Formula, Case, Functional, Remark, "E_B(O 1s) (adsorbate-free surface E_vac = 0, calibrated to one experimental line) [eV]", XPS chemical shift of O 1s from the substrate component [eV], ΔBE_initial(O 1s) vs. substrate peak [eV], Final-state relaxation term in BE(O 1s) − BE(substrate O 1s) [eV]
a-SiO2 with OH coverage of 4.1 nm⁻², "O atom (in a molecule with no bond to the surface; bonded to C; one of 3 alike) of intact adsorbed tricarbonyl(1,3-cyclohexadiene)ruthenium, coverage 0.69 per nm²", r²SCAN ΔSCF on r²SCAN+rVV10 geometries, "its lab check passed, but had no case like this; one small patch, and a learned potential made the glass; the surface is metastable, as it has a lower form", 538.73, 0.53, 1.39, -0.86